vacant O site near the boundary between non-crystalline HfO₂ and non-crystalline InGa₃Zn₂O₈, 1.0 Å into the a-HfO₂ from interface 1 by HISS (remark: one site in one model; one charge is only metastable; the same calculation in HSE06 missed its lab check) → transition level above valence band of amorphous InGa3Zn2O8 (+1/0) 4.61 eV
an O vacancy with added 2 H near the interface of amorphous Al2O3 on amorphous InGa3Zn2O8, 0.3 Å into the amorphous InGa3Zn2O8 from interface 1 by TASK (remark: one site in one model; one charge is only metastable; the same calculation in HSE06 missed its lab check) → transition level above valence band of amorphous InGa3Zn2O8 (+2/+1) 4.36 eV